At the DFT (PBEsol) level, a neutral O interstitial in trigonal HgRbCsF₆ [#156] (27-atom host supercell, chemical potentials taken from the elemental phases) shows a formation energy of 1.47 eV. According to HSE06 hybrid DFT, a neutral Cs-on-Rb antisite in Cs2RbGaF6 [Fm-3m] (40-atom cell, from the pure elements) (remark: doubtful: it includes the strain energy of another functional's geometry) has a formation energy of 0.49 eV. According to PET-MAD-S 1.6+D3(BJ) (machine-learned potential), a neutral F interstitial in In8PAs6Sb [Pmm2] (32-atom cell, from the pure elements) has a formation energy of -2.47 eV. At the r2SCAN meta-GGA level, neutral antisite Ti on the Sr sublattice in cubic TiCuSrH₆ [#216] (36-atom host supercell, chemical potentials taken from the elemental phases) (remark: doubtful: it includes the strain energy of another functional's geometry) shows a formation energy of 0.86 eV.